Computed values

According to HISS, Rb2AsI5 in I4mm has a calculated direct band gap of 3.078 eV. According to r2SCANh, rhombohedral Hf2BiNaO6 in R3, rhombohedral (+1% uniaxial strain along [11-20]) has a calculated direct band gap of 4.429 eV.